Calculations on ordered In0.25Sc0.125Al0.625N [Cm, #8] with r²SCAN yield a density of 4.488 g/cm³, an average nearest-neighbor distance of 1.932 Å, an a of 11.93 Å, a unit-cell parameter b of 3.248 Å, a length of lattice vector c of 11.39 Å and a β (conventional cell) of 119.0 °.

With r²SCAN, we obtain for Ag5Pd3 [P2/m, #10] a density of 10.95 g/cm³, an average nearest-neighbor distance of 2.806 Å, an a of 6.966 Å, a unit-cell parameter b of 2.855 Å, a length of lattice vector c of 6.969 Å and a β (conventional cell) of 110.0 °.

Calculations on ZrNb3Si2 [Fmm2, #42] with r²SCAN yield a density of 6.965 g/cm³, an average nearest-neighbor distance of 2.645 Å, an a of 5.155 Å, a unit-cell parameter b of 8.966 Å, a length of lattice vector c of 8.793 Å and a mean Nb-site bond distance (CN = 15) of 3.071 Å.

With r²SCAN, we obtain for CrBiTe2 [R-3m, #166] a density of 7.128 g/cm³, an average nearest-neighbor distance of 2.808 Å, an a of 3.866 Å, a length of lattice vector c of 27.87 Å and a mean Te-site bond distance (CN = 3) of 2.704 Å.